formula & case & theory & remark & result \\
\hline
amorphous In-Ga-Zn oxide (In:Ga:Zn = 1:2:1) & In atom (neighbours O at 2.07, 2.11, 2.21, 2.23 and 2.28 Å; nearest metal Ga at 2.98 Å; 3.61 Å from the defect) at an O vacancy holding one H (charge 0; as H on metal; the missing O was bonded to 1 In and 2 Ga; nearest metals Ga at 1.9 Å, In at 2.6 Å, Ga at 2.7 Å, In at 3.0 Å and In at 3.6 Å) & r²SCAN & not checked against measurements; a learned potential made the glass; this method's Ga and In couplings were 30 to 70% too small in two measured radicals; the isotropic part lacks core polarization; this form is never the stable one in HSE06 & isotropic hyperfine interaction with the indium-115 nucleus 44.9 MHz; smallest-magnitude principal value of the ¹¹⁵In hyperfine tensor 42.6 MHz; ¹¹⁵In A-tensor principal value (middle by absolute value) 43.8 MHz; principal value of A(¹¹⁵In) with the largest magnitude 48.2 MHz \\
gas-phase reaction Hf(NCO)(OMe)3 → Hf(OMe)3 + NCO & - & PBE0-D3(BJ) & not checked against measurements & BDE at 298 K 518.5 kJ/mol; ΔS(298 K, 1 bar) for the reaction 203 J/(mol K) \\